Crystal  Space group  Case  Method  Remark  Result
Sc$_5$Si$_2$Te$_2$  -  film with its surfaces parallel to the (001) planes, ~11 Å thick, indexed on the ordered crystal's axes  optPBE-vdW  -  electronic density of states near the Fermi level (within about 0.2 eV) 1.045 states/eV per atom
RhNb$_2$S$_6$  C2/m  2D sheet, 2-layer-thick film  r²SCAN+D3(BJ)  -  cleaving energy 0.47 J/m2
Zn$_3$IrHf$_4$  Pmmm  -  rev-vdW-DF2  -  electronic density of states near the Fermi level (within about 0.4 eV) 0.542 states/eV per atom
Zr2Sn3S10  P-3m1  Bi substituting for Sn (site 2 of 2), 1 in 9  optB88-vdW  doubtful  net spin magnetization integrated over the cell 0.000 Bohr magnetons; maximum atom-resolved spin moment 0.000 Bohr magnetons